Simulation summary

According to RPBE, the (110) surface of CoNiAl2 in P4/mmm (6.0 Å film) has a density of states within about 0.2 eV of the Fermi level of 0.669 states/eV per atom.
According to PBE+D3(BJ), a 2D sheet of monoclinic WTaS₄ in No. 12 (1 layer) has a density of states within about 0.2 eV of the Fermi level of 0.442 states/eV per atom.
According to WC, trigonal cadmium tin diphosphide in No. 156 has a density of states within about 0.2 eV of the Fermi level of 0.149 states/eV per atom.
At the DFT (LDA) level, a (110)-oriented surface of tetragonal NiCoMn₂ in No. 123 (6.1 Å film) shows a density of states within about 0.2 eV of the Fermi level of 1.118 states/eV per atom, a spin polarisation near the Fermi level of 20.42 % and a largest spin moment on one atom of 3.769 μB.